formula	symmetry	functional	result
orthorhombic CrNdO3	-	r2SCAN+U shifted to the HSE06 gap	refractive index at long wavelengths 2.14; electronic permittivity 4.58; refractive index at 589 nm 2.19; birefringence at long wavelengths 0.023; birefringence at 589 nm 0.025; Abbe number 36
AgPdCaSr	F-43m	r2SCAN	colour CIELAB (L*) 84; colour CIELAB (a*) 0.00; colour CIELAB (b*) 18; colour CIELAB (C*) 18
ZnPtZr	Pnma	r2SCAN	mean Bader basin volume (Zr) 14.0 Å³; mean Bader basin volume (Pt) 24.7 Å³; mean Bader basin volume (Zn) 13.5 Å³
Cd2RbCs3Ge2	Pm	r2SCAN shifted to the HSE06 gap	refractive index at 589 nm (at 32° from c) 2.88; refractive index at 589 nm (at 50° from a) 3.49; refractive index at 589 nm (along b) 3.83
PdLa2BaO5	P4/mbm	r2SCAN	quadrupole coupling size (La) 42.6 MHz; highest NQR line (La) 8.94 MHz
Ga2ZnZr	P4/mmm	r2SCAN	shear modulus 73.9 GPa; Young's modulus 182 GPa; Poisson ratio 0.23; density 7.44 g/cm³; hydrostatic bulk modulus 112 GPa; universal anisotropy index 0.02
VFeIr6	P4/mmm	r2SCAN	largest spin moment within a sphere 3.29 μB
Mo3Nb3Si2	R32	r2SCAN	energy of formation -0.44 eV/atom
Sr5(AsO4)3Cl	P63/m	r2SCAN	quadrupole coupling size (Cl) 5.11 MHz; highest NQR line (Cl) 2.56 MHz
U2YNa3Te6	C2/m	r2SCAN+rVV10 shifted to the HSE06 gap	refractive index at 589 nm (at 28° from b) 2.55; refractive index at 589 nm (at 39° from a) 2.61; refractive index at 589 nm (at 49° from c) 2.59
Mn4Sc2Si5	Ibam	r2SCAN	mean Bader charge (Sc) 1.48 e; mean Bader charge (Mn) 0.26 e; mean Bader charge (Si) -0.80 e
IrAgF5	C2/c	r2SCAN	electrons per atom (filled shells, Ag 4d) 9.9; band centre from the valence band top (filled shells, Ag 4d) -1.14 eV; electrons per atom (filled shells, Ir 5d) 6.5; band centre from the valence band top (filled shells, Ir 5d) -3.32 eV; electrons per atom (filled shells, F 2p) 5.5; band centre from the valence band top (filled shells, F 2p) -4.96 eV
MnGeOS	P4/nmm	r2SCAN	electrons per atom (filled shells, Mn 3d) 5.2; band centre from the Fermi level (filled shells, Mn 3d) -3.97 eV; electrons per atom (filled shells, Ge 4s) 1.9; band centre from the Fermi level (filled shells, Ge 4s) -8.37 eV; electrons per atom (filled shells, Ge 4p) 1.6; band centre from the Fermi level (filled shells, Ge 4p) -4.72 eV
HgK2Rb2P2	R-3m	r2SCAN+rVV10	volume 37.2 Å³/atom
Pt7Hf	I4/mmm	r2SCAN	resistivity times mean free path along worst axis 21.9 ×10⁻¹⁶ Ω m²
In4La3Sr	P4/mmm	r2SCAN	states at the Fermi level 0.63 per eV per atom
Mg3Cd2O6H2	P-3m1	r2SCAN+rVV10 shifted to the HSE06 gap	refractive index at long wavelengths 1.84; electronic permittivity 3.40; refractive index at 589 nm 1.88; birefringence at long wavelengths 0.052; birefringence at 589 nm 0.054; Abbe number 30
Pd4MgLa2P3	P-4m2	r2SCAN	permittivity at 633 nm (ε1) 3.6; permittivity at 633 nm (ε2) 14
CuAgBaCl5	C2/c	r2SCAN+U+rVV10	electrons per atom (filled shells, Ag 4d) 9.7; band centre from the Fermi level (filled shells, Ag 4d) -2.81 eV; electrons per atom (filled shells, Ba 5p) 6.0; band centre from the Fermi level (filled shells, Ba 5p) -12.26 eV; electrons per atom (filled shells, Cu 3d) 9.5; band centre from the Fermi level (filled shells, Cu 3d) -3.11 eV
MoTa	P21/m	r2SCAN	permittivity at 633 nm (ε1) -1.2; permittivity at 633 nm (ε2) 25
Sc6MgBi2	P-62m	r2SCAN	interband ε2 (3 eV) 10; interband ε2 (5 eV) 11
PdGeBi	C2/m	r2SCAN	plasma frequency 4.80 eV; rms Fermi velocity 7.62 ×10⁵ m/s; resistivity times mean free path 17.1 ×10⁻¹⁶ Ω m²; lowest plasma frequency 4.31 eV; highest plasma frequency 5.47 eV; resistivity times mean free path along best axis 13.5 ×10⁻¹⁶ Ω m²
C10H12CuN4O4	P21/c	r2SCAN+rVV10	volume 9.3 Å³/atom
Sr6Sb3O2	I4/mmm	r2SCAN+rVV10	width of hyperbolic range 0.00 eV; mean interband ε2 from 800 to 2500 nm 3.8
CrNaCl4	C2/c	r2SCAN+U+rVV10	energy above hull 52 meV/atom; density 2.54 g/cm³
In2ZnCa2	C2/m	r2SCAN	states at the Fermi level 0.54 per eV per atom
ThOs4P12	Im-3	r2SCAN	mean Bader charge (Th) 2.08 e; mean Bader charge (Os) 0.02 e; mean Bader charge (P) -0.18 e
In4PtPd3Ba2	P-4m2	r2SCAN	electrons per atom (filled shells, Ba 5p) 5.9; band centre from the Fermi level (filled shells, Ba 5p) -13.61 eV; electrons per atom (filled shells, Pd 4d) 9.4; band centre from the Fermi level (filled shells, Pd 4d) -2.90 eV; electrons per atom (filled shells, Pt 5d) 9.2; band centre from the Fermi level (filled shells, Pt 5d) -2.94 eV
GaCuV2	P4/mmm	r2SCAN	unscreened plasma energy of free electrons 3.95 eV; least unscreened plasma energy over polarisations 3.38 eV; lowest plasmon 16.65 eV; sunlight absorbed by an opaque piece 47 %; daylight through a 10 nm film 17 %; width of hyperbolic range 0.00 eV
Ag6S2F	C2/m	r2SCAN	reflectance (450 nm) 35 %; reflectance (550 nm) 33 %; reflectance (633 nm) 31 %; reflectance (650 nm) 31 %
TaLiSeS	P63mc	r2SCAN	hole mass (in the ab plane) 0.62 m_e; hole mass (along c) 0.61 m_e
CoNi2Sb	P4/mmm	r2SCAN	site moments (Ni) 0.42 μB; site moments (Co) 1.34 μB